First-principles data

## rhombohedral Hf4 In2 N3 in R-3m, no. 166
r2SCAN meta-GGA results
volume per atom: 15.4 Å³ per atom

## monoclinic Cr3 Fe1 Li2 O8 in C2/m, no. 12
r2SCAN meta-GGA results
remark: the magnetic order is undecided
magnetic moment per atom: 0.43 μ_B/atom

## monoclinic F4 O4 Te1 Zn3 in P2/m, no. 10
r2SCAN meta-GGA results
r2SCAN electronic dielectric constant: 3.32

## orthorhombic As8 Ca3 Fe8 La1 in P222, no. 16, (001) facet
r2SCAN meta-GGA results
adsorption energy of CO calculated with the r²SCAN functional: -0.57 eV

## Heusler LiNi2Ge
r2SCAN meta-GGA results
remark: the magnetic order is undecided
magnetic moment per atom: 0.06 μ_B/atom

## trigonal Ba1 Be2 Sb2 in P-3m1, no. 164
r2SCAN+rVV10 results
magnetic moment per atom: 0.00 μ_B/atom

## rhombohedral As1 Ga1 Si2 in R3m, no. 160, neutral Ga vacancy
r2SCAN+rVV10 results
vacancy-induced change in total magnetic moment: 0.13 μ_B

## AgBiCu15Ga8Al7Te32 in P-4
HSEsol results
calculated bandgap energy: 1.38 eV